Computed values

Si2CN4 in Aea2, Ga on C's site by HSE06 (remark: this charge state isn't settled) => nearest-neighbour Ga–N distance, charge state -1 1.69 Å, Ga displacement from the ideal lattice site, charge state -1 0.09 Å, nearest-neighbour Ga–N distance, charge state -3 1.78 Å, Ga displacement from the ideal lattice site, charge state -3 1.16 Å